First-principles data

compound & symmetry & case & functional & result \\
\hline
ScTiRu$_2$ & Fm$\bar{3}$m, #225 & spin-orbit: if heavy & r2SCAN & minimum over directions of the phonon-limited resistivity ρ at 300 K (r2SCAN, with SOC correction if any) 5.88 micro-ohm cm; resistivity anisotropy ρ$_{max}$/ρ$_{min}$ (r2SCAN, with any spin-orbit correction) 1.00; Ziman resistivity ρ$_e$-ph at T = 77 K (r²SCAN plus SOC correction, if any) 0.73 micro-ohm cm; temperature coefficient of the phonon-limited resistivity at 300 K (r2SCAN, with any spin-orbit correction) 0.378 % per K; electron transport relaxation time τ$_{tr}$ at 300 K (Drude model, r2SCAN, incl. any SOC correction) 21.4 fs; r2SCAN plasma energy including any spin-orbit correction 6.23 eV \\
Cu$_3$BSe$_4$ & I$\bar{4}$2m, #121 & - & r2SCAN & minimum over directions of the phonon-limited resistivity ρ at 300 K (r2SCAN, with SOC correction if any) 27.35 micro-ohm cm \\
Nb$_5$Mo$_3$ & Im$\bar{3}$m, #229 & spin-orbit: if heavy & r2SCAN & minimum over directions of the phonon-limited resistivity ρ at 300 K (r2SCAN, with SOC correction if any) 8.04 micro-ohm cm; resistivity anisotropy ρ$_{max}$/ρ$_{min}$ (r2SCAN, with any spin-orbit correction) 1.00; Ziman resistivity ρ$_e$-ph at T = 77 K (r²SCAN plus SOC correction, if any) 1.08 micro-ohm cm; temperature coefficient of the phonon-limited resistivity at 300 K (r2SCAN, with any spin-orbit correction) 0.370 % per K; electron transport relaxation time τ$_{tr}$ at 300 K (Drude model, r2SCAN, incl. any SOC correction) 9.1 fs; r2SCAN plasma energy including any spin-orbit correction 8.16 eV \\
Sc$_3$ZrN$_4$ & R$\bar{3}$m, #166 & - & r2SCAN & minimum over directions of the phonon-limited resistivity ρ at 300 K (r2SCAN, with SOC correction if any) 18.13 micro-ohm cm \\
NiP3 & Im-3 & spin-orbit: if heavy & r2SCAN & minimum over directions of the phonon-limited resistivity ρ at 300 K (r2SCAN, with SOC correction if any) 65.44 micro-ohm cm; resistivity anisotropy ρ$_{max}$/ρ$_{min}$ (r2SCAN, with any spin-orbit correction) 1.00; Ziman resistivity ρ$_e$-ph at T = 77 K 4.01 micro-ohm cm; temperature coefficient of the phonon-limited resistivity at 300 K (r2SCAN, with any spin-orbit correction) 0.446 % per K; electron transport relaxation time τ$_{tr}$ at 300 K (Drude model, r2SCAN, incl. any SOC correction) 10.1 fs; r2SCAN plasma energy including any spin-orbit correction 2.72 eV \\
B2 RhAl & - & spin-orbit: if heavy & r2SCAN & minimum over directions of the phonon-limited resistivity ρ at 300 K (r2SCAN, with SOC correction if any) 4.19 micro-ohm cm; resistivity anisotropy ρ$_{max}$/ρ$_{min}$ (r2SCAN, with any spin-orbit correction) 1.00; Ziman resistivity ρ$_e$-ph at T = 77 K (r²SCAN plus SOC correction, if any) 0.48 micro-ohm cm; temperature coefficient of the phonon-limited resistivity at 300 K (r2SCAN, with any spin-orbit correction) 0.392 % per K; electron transport relaxation time τ$_{tr}$ at 300 K (Drude model, r2SCAN, incl. any SOC correction) 47.3 fs; r2SCAN plasma energy including any spin-orbit correction 4.97 eV \\
NbMo2 & I4/mmm & spin-orbit: if heavy & r2SCAN & minimum over directions of the phonon-limited resistivity ρ at 300 K (r2SCAN, with SOC correction if any) 4.23 micro-ohm cm; resistivity anisotropy ρ$_{max}$/ρ$_{min}$ (r2SCAN, with any spin-orbit correction) 1.21; Ziman resistivity ρ$_e$-ph at T = 77 K (r²SCAN plus SOC correction, if any) 0.48 micro-ohm cm; temperature coefficient of the phonon-limited resistivity at 300 K (r2SCAN, with any spin-orbit correction) 0.383 % per K; electron transport relaxation time τ$_{tr}$ at 300 K (Drude model, r2SCAN, incl. any SOC correction) 20.6 fs; r2SCAN plasma energy including any spin-orbit correction 7.27 eV \\
MgTi$_3$N$_4$ & Cmmm, #65 & spin-orbit: if heavy & r2SCAN & minimum over directions of the phonon-limited resistivity ρ at 300 K (r2SCAN, with SOC correction if any) 29.18 micro-ohm cm; resistivity anisotropy ρ$_{max}$/ρ$_{min}$ (r2SCAN, with any spin-orbit correction) 1.01; Ziman resistivity ρ$_e$-ph at T = 77 K (r²SCAN plus SOC correction, if any) 2.59 micro-ohm cm; temperature coefficient of the phonon-limited resistivity at 300 K 0.437 % per K; electron transport relaxation time τ$_{tr}$ at 300 K (Drude model, r2SCAN, incl. any SOC correction) 6.4 fs; r2SCAN plasma energy including any spin-orbit correction 5.11 eV \\
Zr$_2$Ge & I4/mcm, #140 & spin-orbit: if heavy & r2SCAN & minimum over directions of the phonon-limited resistivity ρ at 300 K (r2SCAN, with SOC correction if any) 12.26 micro-ohm cm; resistivity anisotropy ρ$_{max}$/ρ$_{min}$ (r2SCAN, with any spin-orbit correction) 2.77; Ziman resistivity ρ$_e$-ph at T = 77 K (r²SCAN plus SOC correction, if any) 2.89 micro-ohm cm; temperature coefficient of the phonon-limited resistivity at 300 K (r2SCAN, with any spin-orbit correction) 0.368 % per K; electron transport relaxation time τ$_{tr}$ at 300 K (Drude model, r2SCAN, incl. any SOC correction) 16.5 fs; r2SCAN plasma energy including any spin-orbit correction 3.73 eV \\
Mg$_2$InH$_2$ & I4/mmm, #139 & spin-orbit: if heavy & r2SCAN & minimum over directions of the phonon-limited resistivity ρ at 300 K (r2SCAN, with SOC correction if any) 6.68 micro-ohm cm; resistivity anisotropy ρ$_{max}$/ρ$_{min}$ (r2SCAN, with any spin-orbit correction) 7.23; Ziman resistivity ρ$_e$-ph at T = 77 K (r²SCAN plus SOC correction, if any) 1.73 micro-ohm cm; temperature coefficient of the phonon-limited resistivity at 300 K (r2SCAN, with any spin-orbit correction) 0.378 % per K; electron transport relaxation time τ$_{tr}$ at 300 K (Drude model, r2SCAN, incl. any SOC correction) 12.4 fs; r2SCAN plasma energy including any spin-orbit correction 6.48 eV \\
YZr5N4 & C2/m & - & r2SCAN & minimum over directions of the phonon-limited resistivity ρ at 300 K (r2SCAN, with SOC correction if any) 29.33 micro-ohm cm \\
LiNi$_2$P$_2$ & I4/mmm, #139 & spin-orbit: if heavy & r2SCAN & minimum over directions of the phonon-limited resistivity ρ at 300 K (r2SCAN, with SOC correction if any) 18.67 micro-ohm cm; resistivity anisotropy ρ$_{max}$/ρ$_{min}$ (r2SCAN, with any spin-orbit correction) 1.18; Ziman resistivity ρ$_e$-ph at T = 77 K (r²SCAN plus SOC correction, if any) 2.72 micro-ohm cm; temperature coefficient of the phonon-limited resistivity at 300 K (r2SCAN, with any spin-orbit correction) 0.385 % per K; electron transport relaxation time τ$_{tr}$ at 300 K (Drude model, r2SCAN, incl. any SOC correction) 11.5 fs; r2SCAN plasma energy including any spin-orbit correction 4.52 eV \\
Sc$_5$Si$_6$ & Cmmm, #65 & - & r2SCAN & minimum over directions of the phonon-limited resistivity ρ at 300 K (r2SCAN, with SOC correction if any) 12.69 micro-ohm cm \\
Nb$_5$As$_4$Se & P$\bar{6}$m2, #187 & spin-orbit: if heavy & r2SCAN & minimum over directions of the phonon-limited resistivity ρ at 300 K (r2SCAN, with SOC correction if any) 21.39 micro-ohm cm; resistivity anisotropy ρ$_{max}$/ρ$_{min}$ (r2SCAN, with any spin-orbit correction) 1.45; Ziman resistivity ρ$_e$-ph at T = 77 K (r²SCAN plus SOC correction, if any) 3.32 micro-ohm cm; temperature coefficient of the phonon-limited resistivity at 300 K (r2SCAN, with any spin-orbit correction) 0.377 % per K; electron transport relaxation time τ$_{tr}$ at 300 K (Drude model, r2SCAN, incl. any SOC correction) 26.8 fs; r2SCAN plasma energy including any spin-orbit correction 2.61 eV \\
Sc$_3$Zr$_2$N$_5$ & C2/m, #12 & spin-orbit: if heavy & r2SCAN & minimum over directions of the phonon-limited resistivity ρ at 300 K (r2SCAN, with SOC correction if any) 11.20 micro-ohm cm; resistivity anisotropy ρ$_{max}$/ρ$_{min}$ (r2SCAN, with any spin-orbit correction) 1.26; Ziman resistivity ρ$_e$-ph at T = 77 K 0.54 micro-ohm cm; temperature coefficient of the phonon-limited resistivity at 300 K (r2SCAN, with any spin-orbit correction) 0.498 % per K; electron transport relaxation time τ$_{tr}$ at 300 K (Drude model, r2SCAN, incl. any SOC correction) 12.2 fs; r2SCAN plasma energy including any spin-orbit correction 5.69 eV \\
Li$_3$MgPd$_4$Be$_{16}$ & P$\bar{4}$3m, #215 & spin-orbit: if heavy & r2SCAN & minimum over directions of the phonon-limited resistivity ρ at 300 K (r2SCAN, with SOC correction if any) 11.81 micro-ohm cm; resistivity anisotropy ρ$_{max}$/ρ$_{min}$ (r2SCAN, with any spin-orbit correction) 1.00; Ziman resistivity ρ$_e$-ph at T = 77 K (r²SCAN plus SOC correction, if any) 0.64 micro-ohm cm; temperature coefficient of the phonon-limited resistivity at 300 K 0.506 % per K; electron transport relaxation time τ$_{tr}$ at 300 K (Drude model, r2SCAN, incl. any SOC correction) 16.6 fs; r2SCAN plasma energy including any spin-orbit correction 4.99 eV \\